## NiIrO4 (Cmmm)
r2SCAN+U results
calculated band gap including spin-orbit coupling: 0.00 eV

## TaNi2Te3 (P21/m)
HSE06 hybrid DFT results
calculated band gap including spin-orbit coupling: 0.00 eV